Simulation summary

reduced-density amorphous InGaZnO4 (ρ = 5.53 g cm⁻³), Zn atom (bonded to 4 O; to 3 O without the defect; 2.54 Å from the defect) at interstitial H (charge -1; as a hydroxyl; nearest metals Zn at 2.5 Å, Zn at 2.5 Å, In at 2.6 Å, Ga at 2.7 Å and Ga at 2.9 Å) by HSE06 on r2SCAN geometries (remark: such values missed their lab check; a learned potential made the glass; metals trap two of the electrons, and in HSE06 such forms are almost never as stable as charge +1) → ⁶⁷Zn C_Q -33.5 MHz